DFT results

monoclinic HfO2 (P21/c), Sc on Hf's site next to Ti on Hf's site, charge -1 by r2SCAN (remark: such values missed their lab check) => O 1s binding energy shift relative to defect-free bulk in the initial-state approximation (single atom 3.0 Å from the defect centre) -0.35 eV, O 1s binding energy shift relative to defect-free bulk in the initial-state approximation (single atom 3.2 Å from the defect centre) -0.18 eV, O 1s binding energy shift relative to defect-free bulk in the initial-state approximation (single atom 3.6 Å from the defect centre) -0.21 eV, O 1s binding energy shift relative to defect-free bulk in the initial-state approximation (single atom 3.8 Å from the defect centre) -0.39 eV, O 1s binding energy shift relative to defect-free bulk in the initial-state approximation (single atom 4.0 Å from the defect centre) -0.40 eV, O 1s binding energy shift relative to defect-free bulk in the initial-state approximation (single atom 4.1 Å from the defect centre) -0.34 eV
hexagonal lanthanum oxide (P$\bar{3}$m1, trigonal), scandium dopant on a lanthanum site, defect charge of 0 by r2SCAN (remark: such values missed their lab check) => mean O 1s BE shift vs. defect-free bulk in the initial-state approximation (3 atoms 2.0 Å from the defect centre, lower-valued of 2 groups at this distance) 0.17 eV, O 1s BE(defective) − BE(pristine), initial state only, single atom, higher-valued of 2 kinds of site at 2.0 Å from the defect centre 0.32 eV, average change in oxygen 1s binding energy from its perfect-crystal value for 3 atoms 3.2 Å from the defect center (initial-state approximation) -0.16 eV
C-type yttrium oxide, silicon dopant on an yttrium site neighboring the hydrogen interstitial, defect charge 0, at the Y position coordinated by 6 oxygen atoms at 2.28 Å by r2SCAN (remark: such values missed their lab check) => average change in oxygen 1s binding energy from its perfect-crystal value for 3 atoms 2.0 Å from the defect center (initial-state approximation) 0.96 eV, average change in oxygen 1s binding energy from its perfect-crystal value for 3 atoms 2.6 Å from the defect center (initial-state approximation) -0.66 eV, average change in oxygen 1s binding energy from its perfect-crystal value for 3 atoms 4.0 Å from the defect center (initial-state approximation) -0.08 eV
monoclinic zirconia (P2$_1$/c, monoclinic), hafnium dopant on a zirconium site neighboring the fluorine interstitial, defect charge of -1 by r2SCAN (remark: such values missed their lab check) => initial-state O 1s core-level binding-energy shift relative to the perfect crystal (single atom 1.5 Å from the defect center, lower value of the 2 inequivalent sites at that distance) -0.31 eV, O 1s BE(defective) − BE(pristine), initial state only, single atom, higher-valued of 2 kinds of site at 1.5 Å from the defect centre -0.15 eV, initial-state O 1s core-level binding-energy shift relative to the perfect crystal (single atom 2.5 Å from the defect center, lower value of the 2 inequivalent sites at that distance) -0.26 eV, O 1s BE(defective) − BE(pristine), initial state only, single atom, higher-valued of 2 kinds of site at 2.5 Å from the defect centre -0.17 eV, O 1s binding energy shift relative to defect-free bulk in the initial-state approximation (single atom 2.8 Å from the defect centre) -0.29 eV, O 1s binding energy shift relative to defect-free bulk in the initial-state approximation (single atom 3.2 Å from the defect centre) -0.17 eV
wurtzite BeO (P63mc), B on Be's site next to F on O's site, charge -2 by r2SCAN (remark: such values missed their lab check) => O 1s binding energy shift relative to defect-free bulk in the initial-state approximation (single atom 2.5 Å from the defect centre) -0.42 eV, O 1s binding energy shift relative to defect-free bulk in the initial-state approximation (single atom 2.7 Å from the defect centre) -2.19 eV, O 1s binding energy shift relative to defect-free bulk in the initial-state approximation (single atom 2.8 Å from the defect centre) -2.69 eV, O 1s binding energy shift relative to defect-free bulk in the initial-state approximation (single atom 2.9 Å from the defect centre) -1.59 eV, O 1s binding energy shift relative to defect-free bulk in the initial-state approximation (single atom 3.0 Å from the defect centre) -2.19 eV, average change in oxygen 1s binding energy from its perfect-crystal value for 2 atoms 3.1 Å from the defect center (initial-state approximation) -1.10 eV
HfZrO$_4$ (HZO) (Pc, monoclinic), tantalum dopant on a hafnium site neighboring an oxygen monovacancy, ferroelectric orthorhombic phase with alternating (001) planes of Hf and Zr, q = +3, at the O site neighboring 2 Hf at 2.13–2.25 Å and 2 Zr at 2.13–2.26 Å by r2SCAN (remark: such values missed their lab check) => initial-state O 1s core-level binding-energy shift relative to the perfect crystal (single atom 1.7 Å from the defect center, lower value of the 2 inequivalent sites at that distance) 0.70 eV, O 1s BE(defective) − BE(pristine), initial state only, single atom, higher-valued of 2 kinds of site at 1.7 Å from the defect centre 0.92 eV, O 1s binding energy shift relative to defect-free bulk in the initial-state approximation (single atom 1.9 Å from the defect centre) 1.21 eV, mean O 1s BE shift vs. defect-free bulk in the initial-state approximation (2 atoms 2.9 Å from the defect centre, lower-valued of 2 groups at this distance) 0.64 eV, O 1s BE(defective) − BE(pristine), initial state only, single atom, higher-valued of 2 kinds of site at 2.9 Å from the defect centre 0.74 eV, mean O 1s BE shift vs. defect-free bulk in the initial-state approximation (2 atoms 3.1 Å from the defect centre, lower-valued of 2 groups at this distance) 0.53 eV
beta-Ga2O3 (C2/m), In on Ga's site next to interstitial H, charge +1, on the Ga site with 6 O at 1.94 to 2.07 Å by r2SCAN (remark: such values missed their lab check) => O 1s binding energy shift relative to defect-free bulk in the initial-state approximation (single atom 3.1 Å from the defect centre) 0.64 eV, O 1s binding energy shift relative to defect-free bulk in the initial-state approximation (single atom 3.2 Å from the defect centre) 0.63 eV, O 1s binding energy shift relative to defect-free bulk in the initial-state approximation (single atom 3.5 Å from the defect centre) 0.44 eV, O 1s binding energy shift relative to defect-free bulk in the initial-state approximation (single atom 3.6 Å from the defect centre) 0.27 eV, O 1s binding energy shift relative to defect-free bulk in the initial-state approximation (single atom 3.7 Å from the defect centre) 0.45 eV
rhombohedral perovskite lanthanum aluminate, nickel dopant on an aluminum site, defect charge of +1 by r2SCAN (remark: such values missed their lab check) => average change in oxygen 1s binding energy from its perfect-crystal value for 6 atoms 1.9 Å from the defect center (initial-state approximation) 0.88 eV